| Crystal | Space group | Case | Method | Remark | Result | measured |
|---|---|---|---|---|---|---|
| Ge3Si3N8 | R3 | neutral Si self-interstitial (Si_i), 28-atom cell, from the pure elements | PBE+D3(BJ) | doubtful: it includes the strain energy of another functional's geometry | E_form 7.3 eV | - |
| Sn4C3Ge | P3m1 | - | DFT (PBE) | - | mean atomic volume 19 Å3/atom | - |
| Si3GeSn2 | P3m1 | - | SevenNet-l3i5 (machine-learned potential) | - | lowest ω_opt(Γ) (< 0 if imaginary) 48.92 cm^-1 | - |
| rutile GeO2 | - | neutral Ge vacancy defect (Vac_Ge), 24-atom cell | TPSS | - | total spin magnetic moment of the cell 3.981 Bohr magnetons; largest atomic spin magnetic moment 0.487 Bohr magnetons | - |
| HfZrCN | P3m1 | (11-20) slab, 9.6 Å film | SevenNet-l3i5 (machine-learned potential) | - | γ_surf 2.2 J m⁻² | - |
| PbBi | - | (001) film, about 13 Å thick, with Cd for the outermost Pb | DFT (PBEsol) | - | work function Φ 4.3 eV | - |
| Pd4GeSi | P-6 | As atom occupying a Ge lattice site (As_Ge) (site 3 of 3), 1 in 6 | DFT (PBE) | - | cell length a 6.649 angstrom; c 7.020 angstrom; average of the 9 shortest interatomic distances from the doping site 2.638 angstrom; atomic volume change ΔΩ/Ω0 0.176 % | - |
| 2H-MoS2 | - | neutral Mo vacancy defect (Vac_Mo), 24-atom cell | DFT-LDA | doubtful: the moment doesn't fit the electron count, so bands are partly filled on this k-mesh | total spin magnetic moment of the cell 1.515 Bohr magnetons; largest atomic spin magnetic moment 0.185 Bohr magnetons | - |
| InGa2Al2Sb5 | Imm2 | - | PET-OMAD-S+D3(BJ) (machine-learned potential) | - | formation energy per atom 0.0 eV per atom | - |
| FeI2 | P-3m1 | 2D form, 3 layers | rev-vdW-DF2 | not the ground state | mean distance to the closest neighbouring atom 2.803 angstrom; thickness d from the bottommost to the topmost atom 16.69 angstrom; average spacing between adjacent layers 6.724 angstrom | - |
| Co3PdSi4 | R3 | - | DFT (PBE) | doubtful: the average over energy may be far from the value at the Fermi level itself, and can even change the other way | mean density of states in a window of roughly ±0.4 eV centred on EF 0.376 states/eV per atom | - |
| cubic perovskite KBiO3 | Pm-3m | - | DFT (PBE) | - | cell length a 4.281 angstrom; crystallographic density Dx 6.266 g/cm³; mean distance to the closest neighbouring atom 2.318 angstrom; avg. distance from Bi to its 6 NNs 2.141 angstrom | a = 4.229 Å (cubic perovskite, high-pressure synthesised) |
| Zn2SnSiN4 | Pc | - | DFT-LDA | - | directional harmonic mean hole mass ⟨1/mh*⟩⁻¹ 0.533 mₑ | - |
| O3-NaRhO2 | - | (11-20) slab, 7.8 Å film | DFT (PBEsol) | - | γ_surf 1.9 J m⁻² | - |
| HfGeO4 | Cmmm | (100) slab, 13.2 Å film | DFT (PBE) | - | calculated direct band gap 1.097 eV | - |
| Zn3SSe2 | P3m1 | (11-20) surface, 6.0 Å film | GLLB-SC | - | calculated direct band gap 3.611 eV | - |